rev-vdW-DF2 predicts that the band of the O-H stretch of hydrogen-bonded OH bonded to Si (2 modes per cell) at the reacting site before the step B-O-H* + HfCl4 → B-O-HfCl3* + HCl (earlier: BCl3 binds at O-H and loses Cl as HCl, then H2O replaces the grafted group's Cl with OH, releasing HCl (twice)) on SiO2(101) (α-cristobalite, 4.9 single silanols/nm²) (1.6 nm² cell) (remark: such values missed their lab check in r2SCAN+rVV10) has an ω_harm (intensity-weighted mean) of 3447 cm⁻¹.